Computed values

thermal atomic layer deposition of ruthenium on Ru(10-11) with Ru(C6H6)(CHD) as precursor and O3 as co-reactant, doses: 10 Pa for 2 s then 100 Pa for 10 s, with 5 s purges, chd: 1,3-cyclohexadiene / a mean-field microkinetic model on RPBE//rev-vdW-DF2 (worse than guessing on published processes) (remark: this model missed its lab check; the model has no sink for the precursor's carbon, so any that stays limits growth; saturation is unsure, as dense layers rebuild the surface; no growth of Ru, with solid RuO2 favoured; that may be false, as this functional puts deposition too far uphill) / net GPC (Ru, 100 °C): 0.00 atoms/nm² / net GPC (Ru, 200 °C): 0.00 atoms/nm²